Simulation summary

r2SCAN run on Ba2 In1 Zn2 [C2/m, No. 12] finished: formation enthalpy = -0.32 eV/atom
r2SCAN+rVV10 run on Ce1 Rb1 S4 Ti1 [P2_1/m, No. 11] finished: formation enthalpy = -1.87 eV/atom
r2SCAN+rVV10 run on Bi2 Se1 [P-3m1, No. 164] finished: formation enthalpy = -0.19 eV/atom
r2SCAN run on B2 Ni1 Rh2 [C2/c, No. 15] finished: formation enthalpy = -0.31 eV/atom
r2SCAN run on SrPtSnSi2 [I4mm] finished: formation enthalpy = -0.61 eV/atom
r2SCAN run on Ta2MnRh [P4/mmm] finished: formation enthalpy = -0.23 eV/atom
r2SCAN run on Cu2PdSnSe4 [I-42m] finished: formation enthalpy = -0.27 eV/atom
r2SCAN run on C14 Laves phase Na2Ba [P63/mmc] finished: formation enthalpy = -0.02 eV/atom
r2SCAN+rVV10 run on Ba1 La1 Ni1 Te3 [Cmcm, No. 63] finished: formation enthalpy = -1.43 eV/atom
r2SCAN run on Nb1 Ru4 Sn3 [I4/mmm, No. 139] finished: formation enthalpy = -0.17 eV/atom
r2SCAN+rVV10 run on Br6 Cs1 Li2 Tl1 [P1, No. 1] finished: formation enthalpy = -1.33 eV/atom
r2SCAN+rVV10 run on PSF3 [P21/c] finished: formation enthalpy = -2.12 eV/atom
r2SCAN run on H12 Li2 Mg5 [C2/m, No. 12] finished: formation enthalpy = -0.24 eV/atom
r2SCAN run on Ba1 O7 Sn2 Zn2 [I4/mmm, No. 139] finished: formation enthalpy = -1.96 eV/atom
r2SCAN+rVV10 run on ordered Rb1.5Li1.5As [R-3m, No. 166] finished: formation enthalpy = -0.61 eV/atom
r2SCAN run on Mg3Zn4 [P63/m] finished: formation enthalpy = -0.04 eV/atom
r2SCAN run on Hg3 Ho1 [P6_3/mmc, No. 194] finished: formation enthalpy = -0.41 eV/atom
r2SCAN run on SrNiSi3 [I4mm] finished: formation enthalpy = -0.45 eV/atom
r2SCAN run on Cu2 Ge2 Mg1 Y1 [P-3m1, No. 164] finished: formation enthalpy = -0.50 eV/atom
r2SCAN run on Np1 Ru2 Si2 [I4/mmm, No. 139] finished: formation enthalpy = -0.86 eV/atom
r2SCAN+rVV10 run on At6 Na3 Yb1 [C2, No. 5] finished: formation enthalpy = -1.19 eV/atom
r2SCAN+rVV10 run on Al1 Bi2 I1 S4 [C2/m, No. 12] finished: formation enthalpy = -0.69 eV/atom
r2SCAN run on V5Mo [C2/m] finished: formation enthalpy = -0.06 eV/atom
r2SCAN+rVV10 run on La7BBr12 [R-3] finished: formation enthalpy = -1.90 eV/atom